Simulation summary

initially clean Mo(100) after adsorption of 7.6 H atoms per nm² (A = 0.79 nm² per surface cell) was studied in r2SCAN+rVV10 (remark: r2SCAN+rVV10's magnetism here may be an artefact), where its avg. Bader partial charge, added H on 2 Mo equals -0.47 e and its mean H-Mo bond distance for added H coordinated to 2 Mo equals 1.892 Å. Al_Pb in clausthalite (lead selenide) was studied in DD-RSH-CAM, where its nearest-neighbor Al-Se distance (charge state +1) equals 2.42 Å and its displacement of Al from the lattice site in charge state +1 equals 0.66 Å. Within r2SCAN+rVV10, a C atom (in C6H18N3Ti; bonded to 3 H and N; one of 6 alike) of the adsorbed product of the step Ti(NMe2)4 → Ti(NMe2)3* + NMe2* on clean (100) surface of germanium with p(2×2) ordering of buckled dimers (0.78 nm⁻² coverage) (remark: the product may have lower forms) is found to have a distance from C to its nearest bonded H neighbour of 1.09 Å, a distance from C to its farthest bonded H neighbor of 1.10 Å, a C–N bond length of 1.46 Å and a height h above the top non-H atom of the adsorbate-free slab of 1.9 Å. the first saddle point on the reaction path for Si–O bond breaking by water with H3PO4 assistance in the water-solvated SiGe model cluster SiH2(GeH3)-OH (3 further explicit waters, etchant at 1 mol/L, associative path; at this point: Si-O forms and H transfer) was studied in ωB97M-V/SMD//B3LYP-D4, where its Wiberg index of the scissile Si–O bond to the leaving group equals 0.59, its intrinsic atomic orbital partial charge on the central silicon atom equals 0.85 e, its intrinsic atomic orbital (IAO) charge of the departing oxygen equals -0.78 e and its Wiberg index for the partially formed Si-O bond equals 0.12. EtOH adsorbed on bare α-Al2O3(1-102) (molecular adsorption, coverage 0.82 nm⁻²) was studied in rev-vdW-DF2//r2SCAN+rVV10, where its adsorption energy, defined as E(adsorbate/surface) − E(surface) − E(free adsorbate) equals -1.76 eV. Within r2SCAN, an unsaturated bond on a Si atom bonded to three other Si atoms, close to the interface of SiO2 on Si(001) (0.7 Å into the Si from interface 2, total charge 0, reaction: Si-H → bare Si + H in a nearby bond) (remark: one path at one site in one model; the same calculation in HSE06 missed its lab check) is found to have a forward reaction barrier of 2.24 eV. A Zn atom (bonded to 4 O; 1.87 Å from the defect) at an O vacancy (charge +2; the missing O was bonded to 4 Zn; nearest metals Zn at 1.9 Å, Zn at 2.0 Å, Zn at 2.3 Å, Zn at 2.4 Å and Ga at 2.9 Å) in amorphous Ga-Zn mixed oxide with a molar Ga-to-Zn ratio of 1:5 was studied in r2SCAN (remark: not checked against measurements; a learned potential made the glass; without the cell's charged background, about 0.2 eV higher per unit of positive charge; with the core hole its sign may differ), where its initial-state chemical shift of the Zn 1s binding energy from its mean in the defect-free film equals 0.57 eV and its change in the atom's initial-state Zn 1s binding energy on introducing the defect equals 0.57 eV. Within transition-state theory on HSE06-D3(BJ)//r2SCAN+rVV10, the reaction AsH3(g) + Cl* → AsH2* + HCl(g) (exchange with a surface group; the molecule's H atom bonds to the surface group's Cl atom, and the rest of the molecule stays on the surface) at a surface In atom at the trench's edge on otherwise clean (001) surface of InAs in the β2(2×4) structure (co-adsorbed H on an adjacent As, slab supercell with 2.96 nm² surface area per side) (remark: not checked against measurements; the barrier may be largely the molecule's release from another site) is found to have a common logarithm of the barrier-crossing frequency per free site, in s⁻¹, from the gas at 1 Torr and 400 °C of -2.7, a common logarithm of the barrier-crossing frequency per free site, in s⁻¹, from the gas at 1 Torr and 550 °C of -1.7, a common logarithm of the barrier-crossing frequency per free site, in s⁻¹, from the gas at 1 Torr and 700 °C of -0.9, a log k (base 10, s⁻¹) referenced to the adsorbed state, T = 400 °C of 1.5, a log k (base 10, s⁻¹) referenced to the adsorbed state, T = 550 °C of 3.5 and a log k (base 10, s⁻¹) referenced to the adsorbed state, T = 700 °C of 4.9.